At the r2SCAN level, HfIrGe (Pnma, No. 62) shows an average volume per atom of 16.4 Å³ per atom.

According to r2SCAN, the (110) surface of Sr2SnS4 (Ama2) has an ionisation energy of 6.50 eV.

At the r2SCAN level, CoSn (P6/mmm) shows a ρ_calc of 8.62 g/cc, a ΔE vs. competing phases of 52 meV/atom, a cohesive energy of 3.94 eV atom⁻¹ and a total DOS at the Fermi energy of 0.51 per eV per atom.

At the HSE06 level, wolframite-type manganese molybdate shows a theoretical bandgap energy of 2.15 eV.